DFT results

r2SCAN meta-GGA gives hexagonal Ca6GaN5 (P63/mcm, no. 193) an enthalpy of formation of -0.97 eV per atom.